Compound, Symmetry, Theory, Result
Np3UTl3S8, "R-3m, No. 166", r2SCAN+rVV10, 6s-projected electron count per Tl site in the occupied bands 1.9; mean energy of the filled thallium 6s states measured from the Fermi level -5.37 eV; 6p-projected electron count per Tl site in the occupied bands 0.9; 6d-projected electron count per U site in the occupied bands 2.3; 5f-projected electron count per U site in the occupied bands 2.9; mean energy of the filled uranium 5f states measured from the Fermi level -1.12 eV
LaSbOTe2, "P4/nmm, No. 129", r2SCAN+rVV10, 5d-projected electron count per La site in the occupied bands 1.4; mean energy of the filled lanthanum 5d states measured from the Fermi level -3.62 eV; 4f-projected electron count per La site in the occupied bands 0.2; mean energy of the filled lanthanum 4f states measured from the Fermi level -2.80 eV; 5s-projected electron count per Sb site in the occupied bands 1.9; mean energy of the filled antimony 5s states measured from the Fermi level -9.27 eV
Re2NiBa4O12, "R-3m, No. 166", r2SCAN+U, 5p-projected electron count per Ba site in the occupied bands 5.9; occupied Ba 5p band center relative to the valence band maximum -10.32 eV; 3d-projected electron count per Ni site in the occupied bands 8.2; occupied Ni 3d band center relative to the valence band maximum -2.56 eV; 5d-projected electron count per Re site in the occupied bands 3.8; occupied Re 5d band center relative to the valence band maximum -4.74 eV
BeIBr, Ima2, r2SCAN+rVV10, 5p-projected electron count per I site in the occupied bands 5.1; occupied I 5p band center relative to the valence band maximum -1.32 eV; 4p-projected electron count per Br site in the occupied bands 5.2; occupied Br 4p band center relative to the valence band maximum -2.46 eV
CaBaNa2Cl6, "R3, No. 146", r2SCAN+rVV10, 5p-projected electron count per Ba site in the occupied bands 6.0; occupied Ba 5p band center relative to the valence band maximum -10.27 eV; 3p-projected electron count per Cl site in the occupied bands 5.8; occupied Cl 3p band center relative to the valence band maximum -0.83 eV
CdPdPr, "P-62m, No. 189", r²SCAN, 5d-projected electron count per Pr site in the occupied bands 2.4; mean energy of the filled praseodymium 5d states measured from the Fermi level -2.07 eV; 4d-projected electron count per Pd site in the occupied bands 9.4; mean energy of the filled palladium 4d states measured from the Fermi level -3.16 eV; 4d-projected electron count per Cd site in the occupied bands 9.9; mean energy of the filled cadmium 4d states measured from the Fermi level -9.01 eV
BiNb3Ti4, "P4/mmm, No. 123", r²SCAN, 3d-projected electron count per Ti site in the occupied bands 2.9; mean energy of the filled titanium 3d states measured from the Fermi level -1.33 eV; 4d-projected electron count per Nb site in the occupied bands 4.4; mean energy of the filled niobium 4d states measured from the Fermi level -1.55 eV; 6s-projected electron count per Bi site in the occupied bands 1.6; mean energy of the filled bismuth 6s states measured from the Fermi level -12.15 eV
ZnPt2PdSc4, "R-3m, No. 166", r²SCAN, 3d-projected electron count per Zn site in the occupied bands 9.9; mean energy of the filled zinc 3d states measured from the Fermi level -7.55 eV